We ran r2SCAN+rVV10 on the reaction N-H* + Ni(acac)2 → N-Ni(acac)* + Hacac (first ligand exchange) on (0001) surface of β-Si3N4 covered by 6.0 NH2 and 6.0 NH per nm² (1.50 nm² cell) (remark: not checked against measurements) and found that its adsorption energy before reaction (negative if bound) is -1.29 eV, its reaction energy (from the separated reactants to the separated products) is 1.04 eV, its reaction energy (from the separated reactants to the separated products, at the best site found) is -0.01 eV, its reaction energy (from the separated reactants to the adsorbed products, before desorption) is 0.14 eV and its desorption energy of the gaseous product is 0.89 eV.
When the recoil ejection of O from the surface of initially bare cubic TaN(100), then modified (added O: 1.3 per nm²) (kick along the outward normal to the O atom, which has 1 O-Ta bond to the surface and is outermost, 0.77 nm² cell at 0 K) is calculated with r2SCAN molecular dynamics (remark: not checked against measurements; from the kinematics of one elastic head-on hit from behind, so not a sputtering threshold), the minimum He ion energy to give the threshold recoil is 14.1 eV, the minimum Ne ion energy to give the threshold recoil is 9.14 eV, the minimum Ar ion energy to give the threshold recoil is 11.0 eV, the minimum Kr ion energy to give the threshold recoil is 16.7 eV, the minimum Xe ion energy to give the threshold recoil is 23.3 eV and the minimum electron energy to give the threshold recoil is 62.0 keV.
When InAs (F-43m) with Ca replacing 3.12% of the In atoms (5.6×10²⁰ cm⁻³) (periodic array of neutral dopants, at the undoped r2SCAN+rVV10 lattice, no spin-orbit coupling) is calculated with TASK on r2SCAN geometries (remark: not checked against measurements), the Fermi level below the valence band edge (undoped host with as many holes in jellium) is 0.187 eV.
When initially bare Si0.5Ge0.5(100), with buckled dimers (p(2×2)), after adsorbing 9.8 Br per nm² (1.23 nm² cell) is calculated with r2SCAN+rVV10 (remark: a rebuilt layer, which a real surface needn't reach; one random arrangement of the alloy), the mean Bader charge after the modification (surface Ge bonded to 1 Br of the added atoms) is 0.24 e.
When the reaction (CH3)2NNH2* → N(CH3)2* + NH2* on Ru(0001) precovered with 2.9 tmm per nm² (1.02 nm² cell, tmm: trimethylenemethane) is calculated with r2SCAN+rVV10//rev-vdW-DF2 (remark: the same calculation in rev-vdW-DF2 missed its lab check on clean surfaces' barriers), the activation barrier from the adsorbed reactant is 0.59 eV and the energy of the transition state less that on the clean surface, both relative to the gas is 1.34 eV.
We ran r²SCAN on the Co_Al + N_i defect complex in Al [Fm-3m] (108-site supercell, 1.96 Å apart, sharing no host neighbours, N beside 3 Al) (remark: not checked against measurements) and found that its binding energy (positive if they attract) is -0.517 eV.
When chlorine adatom on Si-terminated NiSi2(111) bearing 13.0 preadsorbed Si atoms per square nanometre (1.15 nm² cell) is calculated with RPBE//rev-vdW-DF2 (remark: the same calculation in rev-vdW-DF2 missed its lab check on clean surfaces), the adsorption energy (negative if bound) is -3.14 eV and the change in adsorption energy from the clean surface (positive if weaker) is 0.08 eV.
We ran rev-vdW-DF2 on r2SCAN+rVV10 geometries on one F atom on free-standing graphene with a four-atom hole (one C and its three neighbours) whose 6 rim atoms each carry one H (remark: r2SCAN+rVV10 missed the one such barrier measured; only between two bound sites, not for getting free; leaving the opening costs more; partly strain, at r2SCAN+rVV10's lattice constant) and found that its barrier to pass through the sheet from where it lands is 0.68 eV and its barrier to pass through the sheet from its deepest site is 0.85 eV.
When Bi on Al's site in Mo3Al [Pm-3n] (rich limits set by the pure elements or spontaneous vacancies, ignoring other compounds) is calculated with optB86b-vdW on r2SCAN geometries (remark: not checked against measurements), the solution energy (Mo-rich, Bi from bulk Bi) is 1.91 eV and the solution energy (Al-rich, Bi from bulk Bi) is 2.82 eV.
We ran r2SCAN on HSE06 geometries on Hf_Al–Y_Al in AlN (charge -1, spin 1, about Cs symmetry, nucleus: N with 3 Al at 1.86 to 1.88 Å, 1 Hf at 2.12 Å and 1 Y at 2.97 Å, 2.12 Å from the atom with the most spin) and found that its quadrupole coupling eQVzz/h of ¹⁴N is -0.92 MHz and its net spin on the atom (in its Voronoi cell) is 0.105 electrons.
We ran HSE on the Cu_Hf defect in zircon-type HfSiO4 (charge +1, spin 2, about C1 symmetry, nucleus: O with 1 Si at 1.67 Å and 1 Hf at 2.15 Å, 2.94 Å from the atom with the most spin) (remark: a lower, rearranged state exists) and found that its net p spin on the atom (in its PAW sphere) is 0.612 electrons.
When an O atom (bonded to 3 Ga; 3.68 Å from the defect) at an O vacancy (charge +2; the missing O was bonded to 3 Ga; nearest metals Ga at 2.0 Å, Ga at 2.2 Å, Ga at 2.3 Å, Ga at 3.2 Å and In at 3.5 Å) in amorphous In-Ga-O with In:Ga = 1:1 is calculated with LAK on r2SCAN geometries (remark: such values missed their lab check; a learned potential made the glass), the quadrupole coupling C_Q of ¹⁷O is 4.89 MHz.